Simulation summary

Compound	Symmetry	System	Theory	Remark	Isotropic hyperfine coupling A_iso of the ⁷³Ge nucleus [MHz]	b(⁷³Ge) (hyperfine tensor with A∥ = a + 2b) [MHz]
germanium	-	aluminum–nitrogen defect pair (Al_Ge–N_Ge), at the measured lattice, charge -1, spin 1/2, about Cs symmetry, nucleus: Ge with 4 Ge at 2.44 to 2.45 Å, 2.45 Å from the atom with the most spin, mean of 2 alike	PBEsol on HSE06 geometries	this charge is never the stable one; the isotropic part lacks core polarization	-4.54	-1.56
rutile germania	P4_2/mnm	aluminum–silicon defect pair (Al_Ge–Si_Ge), charge 0, spin 1/2, about Cs symmetry, nucleus: Ge with 6 O at 1.83 to 2.02 Å, 2.02 Å from the atom with the most spin	PBEsol on HSE06 geometries	the isotropic part lacks core polarization	6.34	0.16